First-principles data

gas-phase reaction P(SiH3)3 → P(SiH3)2 + SiH3
functional: ωB97M(2)//PBE0-D3(BJ)
bond dissociation enthalpy at 298 K: 314.1 kJ/mol